Simulation summary

MgTi2C (R-3m) | SevenNet-0 (machine-learned potential) | formation energy from the elements: -0.5 eV per atom
Hg2 Pb3 Se5 (No. 166) | MACE-MPA-0 (machine-learned potential) | cell volume per atom: 28 Å^3/atom
Au1 F6 Ga1 Na2 (No. 12), (100) in-plane biaxial strain of -1% | SOGGA11 | computed bandgap: 3.6 eV
PtPd2NiGe4 (Pm) | PET-OMat-S (machine-learned potential) | cell volume per atom: 16 Å^3/atom
Hf3 In2 (No. 166) | HSE06 | density of states within about 0.2 eV of the Fermi energy: 0.623 states/eV per atom
Cd6MgZnS6Se2 (Fmm2) | PBEsol | cell volume per atom: 24 Å^3/atom
Ag2 Ga2 Mg1 Y2 (No. 1), ordered, space group P1 | HSE06 (remark: doubtful: it includes the strain energy of another functional's geometry) | ΔE relative to the C2/m configuration: 39.30 meV/atom
Ga4Al3NP6 (R3m) | MACE-MPA-0 (machine-learned potential) | cell volume per atom: 19 Å^3/atom